First-principles data

Formula  System  Theory  Remark  Reaction energy per H2O taken up by the bare film (negative if exothermic) [eV]
free-standing (010) slab of polar orthorhombic (Pca21) Hf0.5Zr0.5O2 with 6 cation layers  polar axis c, Hf and Zr in alternate planes, with 1 H2O taken up on each face per 27 Å² cell  r²SCAN on r²SCAN+rVV10 geometries  the same calculation in r2SCAN+rVV10 missed its lab check; the bare film is only metastable  -1.897